{"compound": "α-cristobalite SiO2(101) surface with 2.4 OSi(CH3)3 and 2.4 OH groups per nm²", "system": "C atom (in a molecule with no bond to the surface; bonded to H and 2 C; one of 5 alike) of intact adsorbed SiPh(OMe)3, coverage = 0.61/nm2", "method": "HSE06 ΔSCF on r2SCAN+rVV10 geometries", "remark": "its lab check passed, but had no case like this; one of several forms of this termination", "C 1s core ionization energy (relative to the vacuum level of the surface with no adsorbate, calibrated using one experimental peak) [eV]": 290.04}
{"compound": "α-Al2O3(0001) after hydroxylation, with 5.1 OH/nm² in terminal and 5.1 OH/nm² in bridging positions", "system": "C atom (in C9H17N2Zr; bonded to H, 2 C and Zr; one of 5 alike) of the adsorbed product of the step O-H* + ZrCp(NMe2)3 → O-Zr(C5H5)(NMe2)2* + HNMe2, coverage = 0.73/nm2", "method": "PBEsol ΔSCF on r2SCAN+rVV10 geometries", "remark": "its lab check passed, but had no case like this; the product may have lower forms", "C 1s core ionization energy (relative to the vacuum level of the surface with no adsorbate, calibrated using one experimental peak) [eV]": 290.57}
{"compound": "clean Cu(111) surface", "system": "C atom (bonded to O and Ru, and to Cu of the surface; one of 2 alike) of intact adsorbed RuCpEt(CO)2, coverage = 1.14/nm2", "method": "RPBE ΔSCF on r2SCAN+rVV10 geometries", "remark": "its lab check passed, but had no case like this", "binding energy of the C 1s photoemission line (zero at the Fermi level, calibrated using one measured line) [eV]": 285.83}
{"compound": "0.25 ML O(fcc)/Ir(111)-(2×2)", "system": "C atom (bonded to 3 H and C) of intact adsorbed (1,5-cyclooctadiene)(ethylcyclopentadienyl)iridium, coverage = 0.98/nm2", "method": "r2SCAN ΔSCF on r2SCAN+rVV10 geometries", "remark": "its lab check passed, but had no case like this; the hole is probably overscreened in this small cell", "binding energy of the C 1s photoemission line (zero at the Fermi level, calibrated using one measured line) [eV]": 284.94}